DFT results

Calculations on Ti2Sn3O10 (Cmm2) with r2SCAN yield an E_form of -2.42 eV/atom.
With r2SCAN+rVV10, we obtain for Li(O2)4 (P2/m) a first moment of the normalized phonon density of states of 370 cm^-1, an equivalent Debye temperature for the first phonon frequency moment of 709 K, a widest phononic band gap of 840 cm^-1, a zero-point energy (ZPE) of 68.8 meV/atom and a specific heat at constant volume at 298 K of 1.32 J/g·K.
Calculations on GaSiAsS (P3m1) (at 300 K) with r2SCAN+rVV10 yield a κ_L along a in a single 100 nm grain of 19 W/mK, a lattice thermal conductivity along the b axis within a single 100 nm grain of 19 W/mK and a lattice thermal conductivity κ_L of an individual 100 nm crystallite along the c axis of 1.0 W/mK.
With r2SCAN, we obtain for LaCeN2 (R-3m) a root-mean-square displacement of lanthanum along the c axis at 298 K of 0.071 Å, a √⟨u_⊥c²⟩ of La at 298 K of 0.070 Å, a root-mean-square displacement of cerium along the c axis at 298 K of 0.068 Å, a √⟨u_⊥c²⟩ of Ce at 298 K of 0.067 Å, a root-mean-square displacement of nitrogen along the c axis at 298 K of 0.094 Å and a √⟨u_⊥c²⟩ of N at 298 K of 0.096 Å.